amorphous InGaZnO_x (In/Ga/Zn molar ratio 2/2/1), mean spectrum of 8 random O atoms, no defects, quench #1, broadening = 1 eV, energy calibrated to expt. ZnO peak by r2SCAN with half a core hole (remark: not checked against measurements; a learned potential made the glass) => O K-edge σ_abs at peak 1 of 2 0.92 Mb, O K-edge XAS peak cross-section (peak 2 of 2) 1.09 Mb
gaseous Hf(NMe2)2(NEtMe), name: bis(dimethylamido)(ethylmethylamido)hafnium by PBE0-D3(BJ)//ωB97X-D3(BJ) (remark: not checked against measurements) => vertical IP 5.39 eV, adiabatic IP 5.19 eV
amorphous MoO₃ with an OH density of 4.1 nm⁻², as a model of native Mo oxide, HfCl4 adsorbed on a full inhibitor layer of aniline (bound by aniline + OH* → C6H6N* + H2O; 2.7 per nm²), less one molecule per cell,, simulation cell cross-section 1.46 nm² by transition-state theory on optB88-vdW//r2SCAN+rVV10 (remark: not checked against measurements; one patch of a glass that a learned potential made; with estimated vibrations) => Arrhenius activation energy of molecular desorption at 250 °C 1.40 eV, 150 °C rate constant for desorption as the intact molecule, as log10(k/s⁻¹) 1.1, 250 °C rate constant for desorption as the intact molecule, as log10(k/s⁻¹) 4.3, 350 °C rate constant for desorption as the intact molecule, as log10(k/s⁻¹) 6.5
TiO₂ in the rutile structure, (001) film strained to 25% of the lattice mismatch with IrO₂, space group P42/mnm, ideal rutile axes with a ≤ b by DFT-PBEsol (remark: not checked against measurements) => unit cell parameter a 4.563 angstrom, unit-cell edge length b 4.563 angstrom, cell parameter along the c axis 2.951 angstrom, cell volume per formula unit 30.72 Å^3
In1 P1 [F4̄3m], under (001)[100] shear, all other stress components relaxed by RPBE (remark: not checked against measurements) => engineering shear strain γ at the ideal shear strength 28 %
4H-SiC, oxygen-beryllium pair (Oᵢ–Be_{Si}), 4H polytype, charge -2, Cs symmetry, local vibrational mode: the 3rd highest of 5, mostly of atoms other than the defect's O and Be, in a phonon gap by DFT-r2SCAN (remark: its lab check passed, but had no case like this) => change in harmonic vibrational frequency upon ¹⁸O labeling of the ¹⁶O atom of the defect -1.3 cm⁻¹
low-cristobalite SiO₂ (101) facet terminated by single silanols at 4.9/nm², F atom (in F4H2NW; bonded to W; accepting 2 H bonds from O; one of 4 alike) of the adsorbed product of the step O-WF5* + NH3 → O-WF4(NH2)* + HF (earlier: WF6 binds at O-H and loses F as HF), areal coverage of 0.61 per square nanometer by r2SCAN ΔSCF on r2SCAN+rVV10 geometries (remark: not checked against measurements; the product may have lower forms) => F 1s core-level shift with respect to W-bound F in gaseous WF₆ -2.05 eV, initial-state F 1s chemical shift referenced to W-bonded F in the free WF₆ molecule -1.25 eV, final-state contribution to the F 1s core-level shift relative to F bonded to W in gas-phase WF₆ -0.80 eV
single Mo adatom at a square-microfacet (A-type) step on the Ir(111) surface by transition-state theory on RPBE with r2SCAN+rVV10's prefactor (remark: the same calculation in r2SCAN+rVV10 missed its lab check on barriers) => jump rate per path parallel to the step at its foot, 25 °C 1.2e-07 s⁻¹, jump rate per path parallel to the step at its foot, 100 °C 0.0011 s⁻¹, jump rate per path parallel to the step at its foot, 250 °C 41 s⁻¹, jump rate per path parallel to the step at its foot, 400 °C 14000 s⁻¹
gas-phase reaction SeH(NiPr2) → Se + HNiPr2 by CCSD(T)//PBE0-D3(BJ) (remark: not checked against measurements; the products need a change of spin) => enthalpy of activation at 298 K (one step) 127.1 kJ/mol
one Sr atom on free-standing pristine monolayer 1H-MoSe2, where it lands by r2SCAN+rVV10 (remark: the spin state depends on the k-mesh) => Sr magnetic moment (Hirshfeld) 0.60 μB, net spin moment 2 μB
aqueous Si–N cleavage of the Si(NHSiH₃)₂(NH₂)-NHSiH₃ cluster model of SiN_x with water as the reactant and H₃PO₄ as the promoter, microsolvated by 3 extra waters, 1 mol/L etchant, associative route by ωB97M-V/C-PCM//B3LYP-D4 (remark: this method missed its lab check) => free energy of the pre-reaction complex with respect to the isolated reactants at 25 °C 3.8 kJ/mol, relative Gibbs energy of TS1 (Si-O formation, 25 °C, separated reactants taken as zero) 41.7 kJ/mol, ΔG for forming the first intermediate, an adduct, from the separate reactants at 25 °C 26.1 kJ/mol, ΔG(TS2, 2 H transfers) vs. separated reactants at 25 °C 43.2 kJ/mol, Gibbs free energy change from the separated reactants to the second intermediate, an adduct, at 25 °C 4.4 kJ/mol, Gibbs free energy change from the isolated reactants to transition state 3 (silicon–nitrogen bond scission) at 25 °C 6.3 kJ/mol
cubic BAs [F4̄3m], chromium in an interstitial position (Crᵢ), N_defect = 1E+20 cm-3, zero defect charge by HSE06 (partly with r2SCAN force constants) + T-matrix and Boltzmann transport (remark: the same calculation in r2SCAN missed its lab check; from a small supercell, whose images affect the defect strongly) => mean phonon-defect scattering rate τ⁻¹ at a frequency of 1.5 THz 0.45 ns⁻¹, mean phonon-defect scattering rate τ⁻¹ at a frequency of 2 THz 1.7 ns⁻¹, mean phonon-defect scattering rate τ⁻¹ at a frequency of 3 THz 17 ns⁻¹, mean phonon-defect scattering rate τ⁻¹ at a frequency of 4 THz 140 ns⁻¹, mean phonon-defect scattering rate τ⁻¹ at a frequency of 6 THz 120 ns⁻¹, mean phonon-defect scattering rate τ⁻¹ at a frequency of 8 THz 93 ns⁻¹
dissociative ionization of gaseous AlF by electron impact to give Al + F⁺ + 2 e⁻ by ωB97M-V//ωB97X-D3(BJ) (remark: not checked against measurements) => thermodynamic threshold (T = 0 K) 24.44 eV
gaseous AlMe2(CF3), name: dimethyl(trifluoromethyl)aluminium by B2GP-PLYP-D3(BJ)//ωB97X-D3(BJ) (remark: not checked against measurements) => EA_ad 0.63 eV, negative-ion vertical detachment energy 1.52 eV
perovskite CaTiO₃:Y,Al (6 Y_Ca + 6 Al_Ti per 8 f.u.), one quasi-random atomic arrangement, vanishing stress tensor, symmetry Pm, pseudo-cubic axes a, b, c from shortest to longest by DFT-PBEsol (remark: not checked against measurements) => unit cell parameter a 3.711 angstrom, unit-cell edge length b 3.731 angstrom, cell parameter along the c axis 3.741 angstrom, cell volume per formula unit 51.77 Å^3
gas-phase dissociative ionization e⁻ + SiF4(py) → SiF3(py)⁺ + F + 2 e⁻, py: pyridine by r2SCAN-D4//ωB97X-D3(BJ) (remark: not checked against measurements) => thermodynamic threshold (T = 0 K) 11.47 eV
reaction intermediate for cleavage of the Ga–O bond in GaF₂(H₂O)-OGa(OH)₂(H₂O) (Ga₂O₃ cluster model) by HF in aqueous solution, 3 further explicit waters, etchant at 1 mol/L, a path on which the metal first binds the new group; at this point: with the bond whole and a new group other than water on the metal by ωB97M-V/SMD//B3LYP-D4 => Ga-O WBO (bond to leaving group) 0.46, charge of the central Ga in Knizia's intrinsic atomic orbital scheme 1.46 e, partial charge on the leaving oxygen from intrinsic atomic orbital analysis -0.81 e
the reaction SiHCl2* → SiCl2* + H* on Si-terminated NbSi2(10-12) by optB88-vdW//rev-vdW-DF2 (remark: the same calculation in rev-vdW-DF2 missed its lab check) => activation energy from the adsorbed reactant 0.41 eV
gaseous MgCl, name: magnesium monochloride by ωB97M-V without VV10//ωB97X-D3(BJ) => molecular dipole moment 3.64 D
GaAl7N8 [Cm], interstitial Co, an ordered alloy by DD-RSH-CAM (remark: a lower state may be missing; less sure for a partly filled d or f shell; a charge may not be stable; this method missed its lab check) => transition level (+1/-2) above Ev 5.81 eV, transition level (+1/-2) below Ec 0.18 eV
intermediate of the gas-phase reaction RuCp2 + Si(NH2)4 → Ru(NH2)Cp + Si(NH2)3(cyclo[CHCHCHCHCH]), singlet, with both the old and the new bonds; second reactant: a molecular model of an amino group; surface modeled: silicon nitride by ωB97M-V//ωB97X-D3(BJ) (remark: not checked against measurements) => relative enthalpy ΔH at 298 K (isolated reactants taken as zero) 190.5 kJ/mol
CH₂N* → HCN* + H* on Ni/Si-terminated NiSi(111) by harmonic transition-state theory on rev-vdW-DF2 (remark: this method missed its lab check on barriers) => log10(kf/s⁻¹) at 200 °C -0.1, log10(kf/s⁻¹) at 300 °C 2.3, log10(kf/s⁻¹) at 400 °C 3.9, log10 of the reverse rate constant in s⁻¹ at 300 °C, per site at unit coverages 0.7
polar orthorhombic (Pca21) HfO2 with Sc on 6.25% of the cation sites and compensating vacancies on 1.56% of the O sites, (001) film at -3% biaxial strain, one quasi-random Hf30Sc2O63 cell, single domain, axis 1 the long one and 3 along the polarization as counted from fluorite by DFT-PBEsol (remark: not checked against measurements) => piezoelectric strain coefficient d33,f of a clamped thin film, normal to the film plane -0.71 pm/V
the reaction CH3N(C)CH3* → CH3N(C)CH2* + H* on W(110) by RPBE//rev-vdW-DF2 => activation energy from the adsorbed reactant 0.79 eV
surface step NH₃* + O* → NH₂* + OH* on the Al/Ni-terminated (110) face of NiAl by RPBE//rev-vdW-DF2 => activation energy Ea (reference: reactants adsorbed separately) 0.91 eV
RuAl(110) (clean surface), F atom (bonded to Al and Ru of the surface) of reacted SiF4 (split into F3Si (on Ru) and F (on Al and Ru)), areal coverage of 1.00 per square nanometer by RPBE ΔSCF on r2SCAN+rVV10 geometries (remark: its lab check passed, but had no case like this; other products may be lower) => binding energy Eb of the fluorine 1s level with respect to the Fermi energy after calibration to one experimental line 684.18 eV
interstitial C at the coincidence interface of tetragonal MoSi2(110) with Ru(0001), one solute atom per 1.24 nm², matched at 7:19 surface cells, rotated by 4.2°, Ru strained by 1.6% and 1.3% by DFT-r2SCAN (remark: this method missed its lab check; an idealized interface, with no sites tried inside the Ru; the conductor would break within itself first) => Rice-Wang change in work of separation per solute atom, solute on the Ru fracture surface (negative if embrittling) -1.04 eV, change in work of separation per area for cleavage that leaves the solute on ruthenium -0.13 J/m²
amorphous InGaZnO_x (In/Ga/Zn molar ratio 10/1/1), O atom (neighbours Ga at 1.87 Å (which has 4 O), In at 2.11 Å (5 O), In at 2.22 Å (5 O)), defect-free, melt-quenched sample 1 by LAK ΔSCF on r2SCAN geometries (remark: not checked against measurements; a learned potential made the glass) => O 1s BE shift vs. mean O BE of the defect-free film 0.60 eV
ferroelectric orthorhombic HfO₂, hydrogen-aluminum pair (Hᵢ–Al_{Hf}), charge -2, C1 symmetry, atom: the defect's H, with 3 Hf and 5 O as neighbours by DFT-r2SCAN => on-site force constant along the stiffest axis (all other atoms fixed) 8.97 eV/Å², on-site IFC (intermediate axis, other atoms fixed) 5.00 eV/Å², lowest eigenvalue of the single-atom Hessian (all other atoms frozen) 4.38 eV/Å², decrease in harmonic zero-point energy on replacing hydrogen with deuterium 68 meV
the reaction cyclo[C(CCH)CHCH(O)CHCHCH]* → cyclo[C(CC)CHCH(O)CHCHCH]* + H* on Mo(111) by harmonic transition-state theory on rev-vdW-DF2 (remark: this method missed its lab check on barriers) => log10(kf/s⁻¹) at 200 °C 10.6, log10(kf/s⁻¹) at 300 °C 11.1, log10(kf/s⁻¹) at 400 °C 11.5, log10 of the reverse rate constant in s⁻¹ at 300 °C, per site at unit coverages 5.1
an isolated pair of neutral Ne and Cl atoms, lowest electronic state found by scalar-relativistic r2SCAN => energy of the next electron configuration found above the lowest at 0.125 Å separation 1 eV, energy of the next electron configuration found above the lowest at 0.15 Å separation 0.37 eV, energy of the next electron configuration found above the lowest at 0.2 Å separation 0.17 eV, energy of the next electron configuration found above the lowest at 0.25 Å separation 0.48 eV, energy of the next electron configuration found above the lowest at 0.3 Å separation 0.75 eV, energy of the next electron configuration found above the lowest at 0.35 Å separation 0.07 eV
C5H5 adsorbed on the Co/Si-terminated CoSi₂(110) surface, cell cross-section 1.62 nm^2 by rev-vdW-DF2 (remark: not checked against measurements; the surface itself rearranges) => mean formation energy per adsorbate at 3.1 per nm², against CH₄(g) and H₂(g) 5.21 eV